formula; symmetry; theory; bare plasma frequency ωpl [eV]; Fermi velocity vF (rms) [×10⁵ m/s]; ρ·λ [×10⁻¹⁶ Ω m²]; ħω_p,min [eV]; maximum plasma energy ħω_p [eV]; best-axis ρλ [×10⁻¹⁶ Ω m²]
Sc3Hf4ZrN8; No. 166; r2SCAN; 6.50; 8.61; 10.5; 6.39; 6.70; 10.1
Hf2ZrNb; No. 123; r2SCAN; 4.74; 3.63; 8.47; 4.28; 4.96; 7.72
Y5GaAl2; No. 140; r2SCAN; 1.90; 2.35; 35.3; 1.39; 2.11; 29.0
RhGa5; No. 140; r2SCAN; 3.97; 5.16; 17.5; 3.72; 4.42; 13.9
SrIr6In6; No. 71; r2SCAN; 3.61; 3.51; 15.5; 2.33; 5.28; 8.78
Sc5CO5; No. 12; r2SCAN; 3.27; 5.21; 24.4; 2.77; 3.83; 18.3
Ca2NiAu3Ga4; No. 115; r2SCAN; 5.09; 6.65; 13.1; 2.62; 5.95; 9.63
LaRuSn; No. 62; r2SCAN; 3.27; 3.85; 19.1; 2.79; 3.97; 12.4
Zr5Ru4Zn; P4/mmm; r2SCAN; 2.69; 5.23; 39.1; 1.80; 3.04; 32.2
WPd4Pt4; No. 139; r2SCAN; 4.82; 3.75; 9.47; 4.40; 5.01; 8.94
Sr3Mg4Ga4; No. 71; r2SCAN; 4.01; 5.92; 19.3; 2.27; 5.50; 11.5
Ba2SrAu; No. 63; r2SCAN; 2.12; 2.92; 34.6; 1.89; 2.26; 29.0
AgMnTe2; No. 72; r2SCAN+rVV10; 2.44; 4.67; 40.5; 2.21; 2.68; 32.7
BaRu2Si2; No. 139; r2SCAN; 2.97; 4.72; 27.7; 2.49; 3.19; 24.4
TiPd4Cu5; P-1; r2SCAN; 3.70; 4.06; 16.0; 2.85; 4.51; 11.3
YMgZn; No. 189; r2SCAN; 3.42; 3.76; 17.1; 2.50; 4.76; 9.45